r2SCAN+rVV10 run on BaSc2HfO6 (R32) (remark: doubtful) finished: hole mass (harmonic mean over directions) = 0.965 m_e
mBJ run on K2Zn6O7 (P42/mnm) (remark: doubtful) finished: hole mass (harmonic mean over directions) = 2.069 m_e
PBE run on YInGa2O6 (P-3m1) finished: hole mass (harmonic mean over directions) = 1.978 m_e
RPBE run on BST 50/50 (BaSrTi2O6) (P4/mmm), -2.4% [100] uniaxial strain (remark: doubtful) finished: hole mass (harmonic mean over directions) = 1.189 m_e
PBE run on SnGe5Te3Se3, ultrathin sheet finished: hole mass (harmonic mean over directions) = 0.146 m_e
r2SCAN run on Ba2TiSnO6 (P4/mmm), (110)-plane biaxial strain: -2% (remark: doubtful) finished: hole mass (harmonic mean over directions) = 1.158 m_e
PBE run on InGaAl3As5 (R3m), (0001)-plane biaxial strain: +1.5% (remark: doubtful: the gap is so narrow that the bands may be inverted) finished: hole mass (harmonic mean over directions) = 0.108 m_e
optB88-vdW run on GeSi11 (R3) finished: hole mass (harmonic mean over directions) = 0.263 m_e
vdW-DF-C09 run on Sr2TiSnO6 (Fm-3m) (remark: doubtful) finished: hole mass (harmonic mean over directions) = 1.121 m_e
r2SCAN run on LaSbSc2O6 (R32), pressurized to 16 GPa finished: hole mass (harmonic mean over directions) = 1.018 m_e
PBEsol+D3 run on bismuth selenide iodide (BiSeI) (Pnma), cell parameters taken from BiSI (remark: doubtful) finished: hole mass (harmonic mean over directions) = 0.390 m_e
PBEsol run on In3AlN4 (Pm) finished: hole mass (harmonic mean over directions) = 0.162 m_e
PBE run on cubic strontium difluoride (remark: doubtful) finished: hole mass (harmonic mean over directions) = 2.292 m_e
PBEsol run on Ge3Si3N8 (C2), +4.5% (100) biaxial strain, out-of-plane dimension fixed (remark: doubtful) finished: hole mass (harmonic mean over directions) = 1.408 m_e
AM05 run on InAlPAs (R3m), (0001)-plane biaxial strain: -1.5% finished: hole mass (harmonic mean over directions) = 0.161 m_e
PBE run on SnGeSi4N8 (Pm), -1.2% uniaxial strain along [100] finished: hole mass (harmonic mean over directions) = 1.520 m_e, energy relative to the unstrained cell = 1.069 meV/atom, uniaxial stress, positive in tension = -2.265 GPa